DFT results

| Crystal | Case | Method | Remark | Result |
|---|---|---|---|---|
| amorphous In-Zn oxide (In:Zn = 1:3) | Zn atom (neighbours O at 1.98, 2.00, 2.03 and 2.06 Å; nearest metal Zn at 2.81 Å; 2.42 Å from the defect) at interstitial H (charge +1; as a hydroxyl; nearest metals Zn at 2.4 Å, Zn at 2.4 Å, Zn at 2.4 Å, In at 2.5 Å and In at 2.7 Å) | LAK ΔSCF on r²SCAN geometries | not checked against measurements; a learned potential made the glass; without the cell's charged background, about 0.2 eV higher per unit of positive charge | XPS chemical shift ΔEb of the Zn 2p level relative to its mean in the defect-free film 0.22 eV |
| gaseous RhOCl⁻ | quartet, anion of: chlorooxorhodium | ωB97X-D3(BJ) | - | zero point energy (ZPE) 0.086 eV |
| bare C54 TiSi₂(001) surface | butylphosphonic acid adsorbed, 1.57 nm² cell | transition-state theory on optB88-vdW//r²SCAN+rVV10 | not checked against measurements; the slab has a lower form | Arrhenius desorption activation energy of the intact molecule at 250 °C 2.35 eV; log10 k_des (k_des in s⁻¹) for desorption of the intact molecule at 150 °C -7.8; log10 k_des (k_des in s⁻¹) for desorption of the intact molecule at 250 °C -2.4; log10 k_des (k_des in s⁻¹) for desorption of the intact molecule at 350 °C 1.2; log10 k_des (k_des in s⁻¹) for desorption of the intact molecule at 450 °C 3.8 |
| gas-phase reaction Si(nPr)(OMe)3 + NH3 → Si(NH2)(OMe)3 + C3H8 | - | transition-state theory on r²SCAN-D4//PBE0-D3(BJ) | not checked against measurements; the barrier from the reactants' complex may be much higher | common logarithm of the pseudo-unimolecular rate constant in s⁻¹ at 200 °C with the co-reactant at 100 Pa -20.4; common logarithm of the pseudo-unimolecular rate constant in s⁻¹ at 300 °C with the co-reactant at 100 Pa -16.6; common logarithm of the pseudo-unimolecular rate constant in s⁻¹ at 400 °C with the co-reactant at 100 Pa -13.8 |
| a (100) superlattice of rutile TiO2 and SiO2 | 2 and 1 cation planes in turn, stress-free, space group Pnnm | HSE06 on r²SCAN+rVV10 geometries | not checked against measurements | computed band gap Eg 3.29 eV |
| In-Ga-Zn oxide (amorphous, 4:2:3 metal atomic ratio) | hydroxyl's O at interstitial H (charge -1; with two electrons trapped on metals) | HSE06 ΔSCF on r²SCAN geometries | a learned potential made the glass; without the cell's charged background, about 0.2 eV higher per unit of positive charge; most sites may ionize in a larger cell; some sites include a lasting rearrangement of the glass; most sites are probably less stable than at charge +1 | average O 1s chemical shift for oxygen bonded to 3 In (3 sites, relative to the mean oxygen binding energy in the defect-free film) 1.03 eV; mean O 1s binding-energy shift of the 4 sites coordinated by 1 In and 2 Zn, referenced to the mean for O in the defect-free film 1.19 eV |
| uncovered (111) face of CoSi₂ with a terminal silicon–cobalt–silicon trilayer | C atom (bonded to H and 2 C; one of 2 alike) of intact adsorbed thiophene, coverage 0.91 per nm² | RPBE ΔSCF on r²SCAN+rVV10 geometries | not checked against measurements | core-level C 1s binding-energy shift (relative to C bonded to H and 2 C in gaseous thiophene, after adding the adsorbate-free surface's work function) -1.07 eV |
| clean Si(111)-2×2 with adatoms | band of the Si-H stretch of SiH bonded to four Si (one mode per cell) at the reacting site after the step SiH3CH3(g) → SiH2CH3* + H* (at an adatom and the nearest rest atom (bare Si and bare Si)), 1.5 nm² cell | PBEsol | not checked against measurements; the product may have lower forms; rough, from few k-points | infrared band strength per cell, summed over the two in-plane axes 2.1 km/mol |